Simulation summary

Q: What does RPBE//rev-vdW-DF2 give for CH3OH* dissociation to CH3O* + H* on C2H5/Ru(10-15) with 5.9 C2H5 species/nm² (cell cross-section 1.35 nm^2) (remark: the layer has a lower arrangement that the search missed; the search may have missed a lower arrangement of the layer; any barrier to entering the layer is left out)?
A: The transition-state energy referenced to the vapour-phase reactant is 1.52 eV.

Task: estimate the r2SCAN+rVV10//rev-vdW-DF2 result for SiH3F(ads) → SiH3(ads) + F(ads) on the Ir(100) surface (remark: the same calculation in rev-vdW-DF2 missed its lab check; it probably has a faster way to split; only an estimate, as no saddle converged; a reactant or product has no intact minimum).
Answer: transition-state energy referenced to the vapour-phase reactant -0.18 eV